We ran LDA on In2Ga2PAs3 [Cmm2] (P1 order with 67% unlike pairs) (remark: doubtful: it includes the strain energy of another functional's geometry) and found that its E − E(Cmm2 ordering) is -0.088 meV atom⁻¹.